Calculated properties

We ran binary-encounter-Bethe (BEB) theory on G0W0 levels//ωB97X-D3(BJ) on gaseous P(iPr)Cl2 (name: dichloro(isopropyl)phosphine) (remark: not checked against measurements) and found that its electron-impact ionization rate constant (Maxwellian EEDF, Te = 2 eV) is 4.1e-16 m³/s, its electron-impact ionization rate constant (Maxwellian EEDF, Te = 3 eV) is 3.6e-15 m³/s, its electron-impact ionization rate constant (Maxwellian EEDF, Te = 5 eV) is 2.5e-14 m³/s and its electron-impact ionization rate constant (Maxwellian EEDF, Te = 10 eV) is 1.3e-13 m³/s.
When an In atom (bonded to 5 O; 3.70 Å from the defect) at interstitial H (charge -1; as a hydroxyl; nearest metals Ga at 2.5 Å, In at 2.6 Å, In at 2.7 Å, Ga at 2.8 Å and In at 3.5 Å) in a-InGaO (In:Ga = 2:1) is calculated with LAK on r2SCAN geometries (remark: such values missed their lab check, which had only other elements; a learned potential made the glass; it may ionize in a larger cell; metals trap two of the electrons, and in HSE06 such forms are almost never as stable as charge +1), the ¹¹⁵In NQCC (C_Q) is -363 MHz.
When Y diffusion by exchange with a vacancy in IrSi (space group Pnma, orthorhombic) (substitutional on the Ir site, paired with an Ir vacancy, b < a < c setting) is calculated with optB86b-vdW on r2SCAN geometries (remark: the same calculation in r2SCAN missed its lab check; the whole cell distorts, so it may depend on the cell's size; an upper bound), the activation energy of diffusion at a fixed vacancy concentration is 1.70 eV.
When e + Co(CO)2(NO)(pyridine) → Co(CO)2(NO)⁻ + pyridine (dissociative attachment, gas phase) (py: pyridine) is calculated with r2SCAN-D4//ωB97X-D3(BJ) (remark: not checked against measurements), the thermochemical reaction threshold ΔE(0 K) is -0.75 eV.